Within RPBE//r²SCAN+rVV10, the reaction O-H* + O-Mg(C5H5)* → (O)2Mg* + CpH (later ligand exchange; following O-H* + MgCp2 → O-Mg(C5H5)* + CpH; the grafted Mg is bonded to one O and two OH of the surface) on (0001)-oriented α-Al2O3 with a hydroxylated surface, 15.3 bridge-bonded OH per nm² (1.37 nm² supercell) (remark: r2SCAN+rVV10 missed its lab check on barriers) is found to have an activation barrier of 0.93 eV, a reverse barrier (from the adsorbed products) of 0.21 eV and an overall barrier (largest rise from any state to a later one, desorption included) of 0.93 eV.
A Ga atom (bonded to 5 O; to 4 O without the defect; 3.04 Å from the defect) at interstitial H (charge -1; as H on metal; nearest metals Ga at 1.7 Å, Zn at 1.7 Å, Ga at 3.0 Å, In at 3.3 Å and Ga at 3.4 Å) in amorphous-phase InGaZnO4 was studied in r2SCAN meta-GGA (remark: not checked against measurements; a learned potential made the glass; the structure isn't a minimum in HSE06; usually not the lowest form at this charge; without the cell's charged background, about 0.2 eV higher per unit of positive charge; with the core hole its sign may differ), where its initial-state Ga 1s binding-energy shift (relative to its element's mean in the defect-free film) equals -0.06 eV and its initial-state Ga 1s binding-energy shift (relative to the same atom without the defect) equals -0.12 eV.
Within r²SCAN-D4/SMD//B3LYP-D4 with 12 explicit outer waters, the aqueous equilibrium [Zr(OH)2(H2O)6]²⁺ + C2H2O4 ⇌ [Zr(C2O4)(H2O)6]²⁺ + 2 H2O (ligand, in any protonation state: oxalate) (remark: not checked against measurements, and ωB97M-V/SMD's mean absolute error on binding constants is 1.8 log units) is found to have a log10 of the equilibrium constant at 25 °C of 7.6.
An inhibitor layer of acetic acid (bound by AcOH → C2H3O* + O* + ½ H2) on bare Mo(110) (1.54 nm² cell) was studied in RPBE//r²SCAN+rVV10 (remark: r2SCAN+rVV10 missed its lab check on layers' densities and losses; the first product reacted further), where its reaction energy per added molecule (from 0 to 0.7 per nm²) equals -2.46 eV, its reaction energy per added molecule (from 0.7 to 1.3 per nm²) equals -2.43 eV, its reaction energy per added molecule (from 1.3 to 2 per nm²) equals -2.41 eV, its reaction energy per added molecule (from 2 to 2.6 per nm²) equals -1.81 eV, its reaction energy per added molecule (from 2.6 to 3.3 per nm²) equals -1.31 eV and its reaction energy per added molecule (from 3.3 to 3.9 per nm²) equals -0.82 eV.
Cl at the Ir(111)/α-Al2O3(0001) coincidence interface with Al-terminated α-Al2O3 (lowest-energy interstitial position, area per solute 0.77 nm², commensurate at 3:1 surface cells, twist angle of 30°, in-plane strains of -1.1% and -1.1% in Al2O3) was studied in r2SCAN meta-GGA (remark: not checked against measurements; an idealized interface, with no sites tried inside the Al2O3; the cell's two interfaces act on each other across the thin layer), where its segregation energy from a substitutional site in bulk Ir (negative if bound) equals -0.46 eV.
A Zn atom (bonded to 5 O at 1.88 to 2.29 Å) in amorphous multicomponent oxide with In, Ga and Zn cations in a mole ratio of 1:3:2 (quenched sample no. 2, free of defects) was studied in LAK on r²SCAN geometries (remark: such values missed their lab check; a learned potential made the glass), where its quadrupole coupling C_Q of ⁶⁷Zn equals -26.6 MHz.
gaseous IBr (name: iodine monobromide) was studied in PBE0-D3(BJ)//ωB97X-D3(BJ) (remark: not checked against measurements), where its vertical ionization energy equals 9.61 eV, its adiabatic ionization energy equals 9.59 eV and its adiabatic electron affinity equals 2.62 eV.
The band of the rock of CH3 bonded to Al and Si (mixed with the rock of CH3 bonded to Si; skeletal bend at Al bonded to four N; one mode per cell) at the reacting site after the step SiMe3(NMe2) → SiMe3* + NMe2* on bare AlN(10-10) (0.9 nm² surface cell) was studied in r²SCAN+rVV10 (remark: the product may have lower forms), where its harmonic wavenumber equals 657 cm-1.
Within B2GP-PLYP-D3(BJ)//ωB97X-D3(BJ), the reaction HfF(g) + e⁻ → Hf⁺(g) + F⁻(g) + e⁻ (remark: not checked against measurements; includes a large, rough spin-orbit shift; an atom's spin-orbit lowering may be too small) is found to have a thermochemical threshold energy at 0 K of 10.01 eV.
Within RPBE on rescaled r²SCAN geometries, an unsupported 0.43-nm-thick nanosheet with (110) faces, made of Al3Sc (Pm-3m, cubic) (3 atomic planes thick, aluminum outermost on each side) (remark: this method missed its lab check on elements' work functions) is found to have a work function of 4.17 eV.
Hf0.5Zr0.5O2 + 6.25 at.% Ce (cation basis), orthorhombic Pbca, antipolar (on a (001) polar-phase template at -2% epitaxial strain, in its own energetically favored orientation, one Hf15Zr15Ce2O64 quasirandom configuration) was studied in HSE06 on r²SCAN+rVV10 geometries (remark: not checked against measurements), where its calculated band gap (counting any defect levels) equals 4.15 eV.
Within ωB97M-V//ωB97X-D3(BJ), the gas-phase dissociation SnCl3(NC4H8)⁺ → SnCl3⁺ + NC4H8 (ligand: pyrrolidino) (remark: not checked against measurements; the ion is at best metastable) is found to have a dissociation energy at 0 K of 3.15 eV.
The point defect Sn(Au) in Au (Fm-3m, cubic) was studied in PBEsol + defect scattering theory, where its residual resistivity in the dilute limit equals 3.24 μΩ cm per at.%.
m-phase ZrO2 with P21/c symmetry (0% biaxial strain relative to the polar phase's (001) plane, lowest-energy orientation for this phase) was studied in DFT-LDA (remark: not checked against measurements), where its shortest edge of the pseudocubic cell equals 5.016 Å, its middle edge of the pseudocubic cell equals 5.213 Å and its longest edge of the pseudocubic cell equals 5.233 Å.
Within HSE06 on r²SCAN+rVV10 geometries, antipolar Pbca-ZrO2 with 6.25% of the host cations replaced by gadolinium and 1.56% of the oxygen sites left vacant to compensate (on a (001) polar-phase template at 0% epitaxial strain, in its own energetically favored orientation, one Zr30Gd2O63 quasirandom configuration) (remark: not checked against measurements; 4f levels left out) is found to have a highest filled level relative to the polar Pca21 film's (aligned at the anions) of -0.11 eV and a lowest empty level relative to the polar Pca21 film's (aligned at the anions) of -0.23 eV.
Within harmonic transition-state theory on optB88-vdW//rev-vdW-DF2, the dissociation of adsorbed Al(CH3)2ClI into adsorbed Al(CH3)ClI and CH3 on the Al-terminated Al3Ta(110) surface (remark: the same calculation in rev-vdW-DF2 missed its lab check on barriers; the barrier may be too low, as DFT didn't follow the whole path) is found to have a log10 of the forward rate constant in s⁻¹ (200 °C) of 1.1, a log10 of the forward rate constant in s⁻¹ (300 °C) of 2.9, a log10 of the forward rate constant in s⁻¹ (400 °C) of 4.2 and a log10 of the backward rate constant in s⁻¹ (300 °C, per site at unit coverages) of -0.1.